First-principles data

[HSE06] Ag2SrSnSe4 (I-42m): volume = 27.3 Å³/atom